tetragonal In6GaP5As2 [I4mm] by GGA-PBEsol -> volume per atom 20.6 Å3/atom